{"formula": "4H-SiC(0001), with one H on each top Si atom, after adsorbing 3.1 HCl per nm²", "case": "reaction HCl(g) → HCl(surface, split or whole), 0.98 nm² cell", "xc": "r2SCAN+rVV10", "remark": "this method missed its lab check on metals; a rebuilt layer, which a real surface needn't reach; on the hexagonally stacked one of this polytype's two terraces", "mean differential reaction energy over the range from zero to this coverage [eV]": -0.54, "average ΔE of reaction over the coverage range from 2.0 per nm² to the present coverage [eV]": -0.42}
{"formula": "Ir(100) slab, initially bare, with H surface coverage of 13.6 atoms per square nanometre", "case": "reaction H(g) → H(surface), 1.18 nm² cell", "xc": "rev-vdW-DF2//r2SCAN+rVV10", "remark": "r2SCAN+rVV10 missed its lab check", "mean differential reaction energy over the range from zero to this coverage [eV]": -3.10}
{"formula": "initially bare Si(100), with buckled dimers (p(2×2)), after adsorbing 1.7 HF per nm²", "case": "reaction HF(g) → HF(surface, split or whole), 1.18 nm² cell", "xc": "(RPA+rSE)@PBEsol//r2SCAN+rVV10", "remark": "r2SCAN+rVV10 missed its lab check on metals", "mean differential reaction energy over the range from zero to this coverage [eV]": -3.16}
{"formula": "hydroxylated anatase TiO₂ (001) slab, 4.7 terminal OH per nm², 1.6 OH per nm² replaced by F", "case": "reaction OH(surface) + HF(g) → F(surface) + H2O(g), 1.28 nm² cell", "xc": "RPBE//r2SCAN+rVV10", "remark": "not checked against measurements; a rebuilt layer, which a real surface needn't reach", "mean differential reaction energy over the range from zero to this coverage [eV]": -0.56, "average ΔE of reaction over the coverage range from 0.8 per nm² to the present coverage [eV]": -0.60}
{"formula": "pristine monoclinic ZrO₂(-111) slab after swapping 1.5 O atoms per nm² for 2 Br atoms each", "case": "reaction O(surface) + 2 HBr(g) → 2 Br(surface) + H2O(g), 1.33 nm² cell", "xc": "HSE06//r2SCAN+rVV10", "remark": "not checked against measurements", "mean differential reaction energy over the range from zero to this coverage [eV]": -2.00, "average ΔE of reaction over the coverage range from 0.8 per nm² to the present coverage [eV]": -1.87}
{"formula": "Cu(110) slab, initially bare, with S surface coverage of 11.2 atoms per square nanometre", "case": "reaction S(g) → S(surface), 0.72 nm² cell", "xc": "rev-vdW-DF2//r2SCAN+rVV10", "remark": "r2SCAN+rVV10 missed its lab check; a rebuilt layer, which a real surface needn't reach", "mean differential reaction energy over the range from zero to this coverage [eV]": -4.22}
{"formula": "initially bare (10-10) surface of wurtzite ZnO, with 6.0 nm⁻² O each replaced by 2 Br", "case": "reaction O(surface) + Br2(g) → 2 Br(surface) + 1/2 O2(g), 1.34 nm² cell", "xc": "rev-vdW-DF2//r2SCAN+rVV10", "remark": "not checked against measurements", "mean differential reaction energy over the range from zero to this coverage [eV]": -0.50}
{"formula": "aminated (001) face of monoclinic-phase HfO₂ carrying 3.8 bridge-bonded NH₂ and 3.8 bridge-bonded OH per square nanometer, after adsorbing 7.6 molecules of HCl per square nanometer", "case": "reaction HCl(g) → HCl(surface, split or whole), 1.05 nm² cell", "xc": "rev-vdW-DF2//r2SCAN+rVV10", "remark": "not checked against measurements; a rebuilt layer, which a real surface needn't reach; the starting surface has a lower form", "mean differential reaction energy over the range from zero to this coverage [eV]": -1.29, "average ΔE of reaction over the coverage range from 5.7 per nm² to the present coverage [eV]": -1.15}
{"formula": "rearranged form of bare C54-TiSi2(001), after adsorbing 3.8 H per nm²", "case": "reaction H(g) → H(surface), 1.57 nm² cell", "xc": "rev-vdW-DF2//r2SCAN+rVV10", "remark": "not checked against measurements", "mean differential reaction energy over the range from zero to this coverage [eV]": -2.57}
{"formula": "β-Ga₂O₃(010) prehydroxylated to 5.8 terminal and 5.8 bridging OH per nm² and then covered with 4.4 adsorbed HCl per nm²", "case": "reaction HCl(g) → HCl(surface, split or whole), 1.37 nm² cell", "xc": "RPBE//r2SCAN+rVV10", "remark": "not checked against measurements", "mean differential reaction energy over the range from zero to this coverage [eV]": -0.47, "average ΔE of reaction over the coverage range from 2.9 per nm² to the present coverage [eV]": -0.12}
{"formula": "initially bare Al(100), after adsorbing 3.1 O per nm²", "case": "reaction 1/2 O2(g) → O(surface), 1.27 nm² cell", "xc": "RPBE//r2SCAN+rVV10", "remark": "r2SCAN+rVV10 missed its lab check; a rebuilt layer, which a real surface needn't reach", "mean differential reaction energy over the range from zero to this coverage [eV]": -4.04, "average ΔE of reaction over the coverage range from 0.8 per nm² to the present coverage [eV]": -4.16}
{"formula": "initially clean InP(110) with 4.1 adsorbed HF molecules per nm²", "case": "reaction HF(g) → HF(surface, split or whole), 1.47 nm² cell", "xc": "HSE06//r2SCAN+rVV10", "remark": "r2SCAN+rVV10 missed its lab check on metals; a rebuilt layer, which a real surface needn't reach", "mean differential reaction energy over the range from zero to this coverage [eV]": -0.90, "average ΔE of reaction over the coverage range from 2.0 per nm² to the present coverage [eV]": -0.94}
{"formula": "(0001) face of low quartz (SiO₂), initially adsorbate-free and closed by Si–O–Si linkages, with HBr adsorbed to an areal density of 2.8 nm⁻²", "case": "reaction HBr(g) → HBr(surface, split or whole), 1.44 nm² cell", "xc": "rev-vdW-DF2//r2SCAN+rVV10", "remark": "not checked against measurements; a rebuilt layer, which a real surface needn't reach", "mean differential reaction energy over the range from zero to this coverage [eV]": -0.61, "average ΔE of reaction over the coverage range from 1.4 per nm² to the present coverage [eV]": -0.45}
{"formula": "AlN(10-10), with one F on each top Al and one H on each top N, after adsorbing 2.2 HF per nm²", "case": "reaction HF(g) → HF(surface, split or whole), 0.93 nm² cell", "xc": "RPBE//r2SCAN+rVV10", "remark": "not checked against measurements; a rebuilt layer, which a real surface needn't reach", "mean differential reaction energy over the range from zero to this coverage [eV]": -0.69, "average ΔE of reaction over the coverage range from 1.1 per nm² to the present coverage [eV]": -1.23}
{"formula": "restructured a-InGaZnO₄ with OH groups after adsorption of 0.9 HF molecules per nm²", "case": "reaction HF(g) → HF(surface, split or whole), 1.16 nm² cell", "xc": "r2SCAN+rVV10", "remark": "not checked against measurements; one patch of a glass that a learned potential made", "mean differential reaction energy over the range from zero to this coverage [eV]": -1.60}
{"formula": "Ru(0001) slab, initially bare, with S surface coverage of 5.3 atoms per square nanometre", "case": "reaction 1/2 S2(g) → S(surface), 0.76 nm² cell", "xc": "r2SCAN+rVV10", "remark": "this method missed its lab check", "mean differential reaction energy over the range from zero to this coverage [eV]": -3.49, "average ΔE of reaction over the coverage range from 4.0 per nm² to the present coverage [eV]": -2.95}
{"formula": "Rh(100) slab, initially bare, with O surface coverage of 13.9 atoms per square nanometre", "case": "reaction 1/2 O2(g) → O(surface), 1.15 nm² cell", "xc": "r2SCAN+rVV10", "remark": "this method missed its lab check; a rebuilt layer, which a real surface needn't reach; its electronic state is in doubt", "mean differential reaction energy over the range from zero to this coverage [eV]": -1.79, "average ΔE of reaction over the coverage range from 10.5 per nm² to the present coverage [eV]": -1.32}
{"formula": "O-adsorbed NiAl(110) (θ = 8.7 O/nm², initially adsorbate-free surface)", "case": "reaction 1/2 O2(g) → O(surface), 0.92 nm² cell", "xc": "RPBE//r2SCAN+rVV10", "remark": "r2SCAN+rVV10 missed its lab check; a rebuilt layer, which a real surface needn't reach; r2SCAN+rVV10's magnetism here may be an artefact", "mean differential reaction energy over the range from zero to this coverage [eV]": -3.19, "average ΔE of reaction over the coverage range from 4.3 per nm² to the present coverage [eV]": -3.41}
{"formula": "initially bare Mo(110), after adsorbing 10.7 Cl per nm²", "case": "reaction 1/2 Cl2(g) → Cl(surface), 0.84 nm² cell", "xc": "r2SCAN+rVV10", "remark": "this method missed its lab check", "mean differential reaction energy over the range from zero to this coverage [eV]": -2.72, "average ΔE of reaction over the coverage range from 7.2 per nm² to the present coverage [eV]": -1.89}
{"formula": "chlorine-terminated (100) surface of Si₀.₅Ge₀.₅ in the 2×1 reconstruction, each dimer atom singly capped, following adsorption of 3.3 oxygen atoms per square nanometer", "case": "reaction 1/2 O2(g) → O(surface), 1.23 nm² cell", "xc": "rev-vdW-DF2//r2SCAN+rVV10", "remark": "r2SCAN+rVV10 missed its lab check on metals; a rebuilt layer, which a real surface needn't reach; one random arrangement of the alloy", "mean differential reaction energy over the range from zero to this coverage [eV]": -3.63, "average ΔE of reaction over the coverage range from 1.6 per nm² to the present coverage [eV]": -3.74}
{"formula": "single-layer MoS₂ with 11.5 adsorbed F atoms per nm²", "case": "reaction F(g) → F(surface), 1.40 nm² cell", "xc": "rev-vdW-DF2//r2SCAN+rVV10", "remark": "not checked against measurements; a rebuilt layer, which a real surface needn't reach; its electronic state is in doubt", "mean differential reaction energy over the range from zero to this coverage [eV]": -3.06}
{"formula": "initially bare a-Al₂O₃ after replacement of 2.7 O/nm² with Cl (2 Cl per O replaced)", "case": "reaction O(surface) + 2 HCl(g) → 2 Cl(surface) + H2O(g), 1.11 nm² cell", "xc": "RPA@PBEsol//r2SCAN+rVV10", "remark": "not checked against measurements; a rebuilt layer, which a real surface needn't reach; one patch of a glass that a learned potential made", "mean differential reaction energy over the range from zero to this coverage [eV]": -1.36}
{"formula": "Pd(110) slab, initially bare, with Cl surface coverage of 4.7 atoms per square nanometre", "case": "reaction Cl(g) → Cl(surface), 0.86 nm² cell", "xc": "RPBE//r2SCAN+rVV10", "remark": "r2SCAN+rVV10 missed its lab check; its electronic state is in doubt; r2SCAN+rVV10's magnetism here may be an artefact", "mean differential reaction energy over the range from zero to this coverage [eV]": -2.74}
{"formula": "W(110) slab, initially bare, with F surface coverage of 1.2 atoms per square nanometre", "case": "reaction F(g) → F(surface), 0.85 nm² cell", "xc": "RPBE//r2SCAN+rVV10", "remark": "r2SCAN+rVV10 missed its lab check", "mean differential reaction energy over the range from zero to this coverage [eV]": -4.50}
{"formula": "O-adsorbed RuAl(110) (θ = 1.0 O/nm², initially adsorbate-free surface)", "case": "reaction 1/2 O2(g) → O(surface), 1.00 nm² cell", "xc": "r2SCAN+rVV10", "remark": "this method missed its lab check; r2SCAN+rVV10's magnetism here may be an artefact", "mean differential reaction energy over the range from zero to this coverage [eV]": -3.27}
{"formula": "H-covered diamond(100) at 7.9 H atoms/nm², starting from the clean (2×1) symmetric-dimer surface", "case": "reaction H(g) → H(surface), 1.01 nm² cell", "xc": "r2SCAN+rVV10", "remark": "this method missed its lab check on metals; r2SCAN+rVV10's magnetism here may be an artefact", "mean differential reaction energy over the range from zero to this coverage [eV]": -4.40}
{"formula": "β-Si₃N₄(10-10) after exchange of 2.3 N/nm² for F at a F:N ratio of 3:1, starting from the bare surface", "case": "reaction N(surface) + 3/2 F2(g) → 3 F(surface) + 1/2 N2(g), 1.32 nm² cell", "xc": "rev-vdW-DF2//r2SCAN+rVV10", "remark": "not checked against measurements; a rebuilt layer, which a real surface needn't reach", "mean differential reaction energy over the range from zero to this coverage [eV]": -14.25}
{"formula": "Pt(111) slab, initially bare, with Br surface coverage of 5.0 atoms per square nanometre", "case": "reaction Br(g) → Br(surface), 0.80 nm² cell", "xc": "RPBE//r2SCAN+rVV10", "remark": "r2SCAN+rVV10 missed its lab check; r2SCAN+rVV10's magnetism here may be an artefact", "mean differential reaction energy over the range from zero to this coverage [eV]": -1.95}
{"formula": "Ge(100) slab with HCl uptake of 4.7 molecules per square nanometre, built from the bare p(2×2) surface with buckled dimers", "case": "reaction HCl(g) → HCl(surface, split or whole), 1.28 nm² cell", "xc": "HSE06//r2SCAN+rVV10", "remark": "r2SCAN+rVV10 missed its lab check on metals; a rebuilt layer, which a real surface needn't reach", "mean differential reaction energy over the range from zero to this coverage [eV]": -1.24, "average ΔE of reaction over the coverage range from 3.1 per nm² to the present coverage [eV]": -0.13}
{"formula": "cubic-phase TaN (100) surface, bare before adsorption, with 10.4 × 10¹⁴ Cl atoms/cm² adsorbed", "case": "reaction 1/2 Cl2(g) → Cl(surface), 0.77 nm² cell", "xc": "RPBE//r2SCAN+rVV10", "remark": "not checked against measurements; a rebuilt layer, which a real surface needn't reach; r2SCAN+rVV10's magnetism here may be an artefact; the slab may be too thin; the starting surface has a lower form", "mean differential reaction energy over the range from zero to this coverage [eV]": -1.90, "average ΔE of reaction over the coverage range from 7.8 per nm² to the present coverage [eV]": -1.36}